Calculated properties

Q: What does r2SCAN give for Ca$_5$Pd$_4$In (P4/mmm)?
A: The formation energy is -0.6 eV/atom.